DFT results

DFT-r2SCAN predicts that a (110)-oriented surface of platinum palladium arsenide (PtPd8As2) (space group C2/m, no. 12) (11.5 Å film) has a specific surface energy of 1.39 J m⁻².
r2SCAN+D3(BJ) gives a (0001)-oriented surface of gallium phosphide (GaP) (space group R-3m, no. 166) (12.7 Å film) a specific surface energy of 1.83 J m⁻². When GaP (F-43m) is measured, the surface energy is 2 J/m² (single crystal, (111) face, indentation bend fracture).
DFT-HSE06 predicts that a (100)-oriented surface of Mg2PtPd3 intermetallic (space group Cmmm, no. 65) (4.0 Å film) (remark: doubtful: it includes the strain energy of another functional's geometry) has a specific surface energy of 1.51 J m⁻².
DFT-HSE06 gives a (100)-oriented surface of Ir3Ni7 intermetallic (space group C2/m, no. 12) (12.6 Å film) (remark: doubtful: it includes the strain energy of another functional's geometry) a specific surface energy of 2.65 J m⁻².
rVV10 gives a (100)-oriented surface of RhCaSiN (space group P4/nmm, no. 129) (5.8 Å film) (remark: doubtful: it includes the strain energy of another functional's geometry) a specific surface energy of 1.51 J m⁻².
DFT-HSE06 predicts that a (110)-oriented surface of Sc3Rh intermetallic (space group Pnma, no. 62) (7.8 Å film) (remark: doubtful: it includes the strain energy of another functional's geometry) has a specific surface energy of 1.43 J m⁻².
SevenNet-0 (machine-learned potential) predicts that a (11-20)-oriented surface of CaSn2 intermetallic (space group R-3m, no. 166) (11.1 Å film) has a specific surface energy of 0.50 J m⁻².
vdW-DF3-opt2 gives a (010)-oriented surface of niobium tungsten ruthenium oxide (Nb2WRuO8) (space group Cmmm, no. 65) (3.4 Å film) (remark: doubtful: it includes the strain energy of another functional's geometry) a specific surface energy of 1.26 J m⁻².
DFT-HSE06 gives a (010)-oriented surface of platinum nickel germanide (Pt5NiGe3) (space group Amm2, no. 38) (11.5 Å film) (remark: doubtful: it includes the strain energy of another functional's geometry) a specific surface energy of 1.42 J m⁻².
DFT-PBEsol gives a (100)-oriented surface of Zn5SSe2Te2 (space group I-4m2, no. 119) (8.2 Å film) a specific surface energy of 0.36 J m⁻².
vdW-DF3-opt2 predicts that a (110)-oriented surface of SbAs2Se6 (space group C2/c, no. 15) (15.8 Å film) (remark: doubtful: it includes the strain energy of another functional's geometry) has a specific surface energy of 0.32 J m⁻².
DFT-r2SCAN predicts that the (001) surface of Ta3Ga2N (space group P4132) (7.0 Å film) has a specific surface energy of 2.33 J m⁻².
DFT-r2SCAN gives the (010) surface of InSbTe4 (space group C2/m) (6.5 Å film) (remark: doubtful: it includes the strain energy of another functional's geometry) a specific surface energy of 0.21 J m⁻².
DFT-PBEsol predicts that a (10-10)-oriented surface of manganese aluminum oxide (Mn2AlO6) (space group P-31m, no. 162) (12.2 Å film) has a specific surface energy of 1.92 J m⁻².
r2SCAN+SOC gives the (100) surface of La2Sc2Sb2P (space group I4/mmm) (4.8 Å film) (remark: doubtful: it includes the strain energy of another functional's geometry) a specific surface energy of 0.79 J m⁻².
r2SCAN+rVV10 gives a (101)-oriented surface of scandium tin oxide (Sc3SnO) (space group P4/mbm, no. 127) (12.7 Å film) a specific surface energy of 1.42 J m⁻².
DFT-HSE06 predicts that a (001)-oriented surface of rubidium thallium gold iodide (RbTlAu2I4) (space group I222, no. 23) (8.7 Å film) has a specific surface energy of 0.05 J m⁻².
PBEsol+SOC predicts that a (10-10)-oriented surface of Mg2MnNi3 intermetallic (space group P6_3/mmc, no. 194) (4.2 Å film) has a specific surface energy of 1.74 J m⁻².
MEAM (force field) predicts that a (100)-oriented surface of FePt8 intermetallic (space group I4/mmm, no. 139) (8.3 Å film) has a specific surface energy of 2.37 J m⁻².
PET-OMat-S (machine-learned potential) predicts that a (110)-oriented surface of Hf3MnIr2 intermetallic (space group P4/mmm, no. 123) (6.9 Å film) has a specific surface energy of 1.79 J m⁻².
DFT-HSE06 gives a (001)-oriented surface of zirconium tantalum germanide (Zr2TaGe6) (space group C222, no. 21) (13.9 Å film) (remark: doubtful: it includes the strain energy of another functional's geometry) a specific surface energy of 1.69 J m⁻².
BEEF-vdW predicts that the (101) surface of RhSn2 (space group I4/mcm) (4.2 Å film) (remark: doubtful: it includes the strain energy of another functional's geometry) has a specific surface energy of 0.80 J m⁻².
DFT-HSE06 predicts that a (001)-oriented surface of Zr6Ru5Pd intermetallic (space group Immm, no. 71) (13.8 Å film) (remark: doubtful: it includes the strain energy of another functional's geometry) has a specific surface energy of 2.17 J m⁻².
WC predicts that the (11-20) surface of YScCS (space group R3m) (5.3 Å film) (remark: doubtful: it includes the strain energy of another functional's geometry) has a specific surface energy of 1.98 J m⁻².